DFT results

According to DFT-PBE, monoclinic Sn2Ag3Au3 (Pm, monoclinic) has a volume of 20 Å³/atom. At the DFT-PBEsol level, Sc2BiAlO6 (P-6m2) shows a volume of 13 Å³/atom. At the DFT-PBE level, tetragonal ScBSe3 (I-4m2, tetragonal) ((001) in-plane biaxial strain of +1.5%) shows a volume of 21 Å³/atom. At the DFT-PBE level, orthorhombic ordered CrHf0.5Zr0.5N2 (Cmmm, orthorhombic) ((001) in-plane biaxial strain of -1.5%) shows a volume of 11 Å³/atom. At the PET-OMAD-S+D3(BJ) (machine-learned potential) level, orthorhombic ordered Mo0.25W0.75S2 (Imm2, orthorhombic) (+1.2% uniaxial strain parallel to [001]) shows a volume of 17 Å³/atom. According to SevenNet-l3i5 (machine-learned potential), tetragonal NbZrPb2O6 (I4mm, tetragonal) has a volume of 15 Å³/atom. According to DFT-PBE, orthorhombic VTa2C3 (Immm, orthorhombic) ((001) in-plane biaxial strain of +1.2%) has a volume of 11 Å³/atom. At the DFT-PBE level, triclinic Ti5HfN6 (P-1, triclinic) (remark: doubtful: it relaxed to a cell whose proportions differ from the given one's by over 8%) shows a volume of 10 Å³/atom. At the DFT-PBEsol level, TiNbRuAl (F-43m) (at 10 GPa) shows a volume of 15 Å³/atom. At the DFT (LDA) level, PbSn2SSe2 (P3m1) shows a volume of 25 Å³/atom. According to PET-OMat-S+D3(BJ) (machine-learned potential), tetragonal GaMg6LiO8 (P4/mmm, tetragonal) has a volume of 9 Å³/atom. According to DFT-r2SCAN, Ga4PAsSb2 (Pm) (+2.4% uniaxial strain along [100]) has a volume of 25 Å³/atom.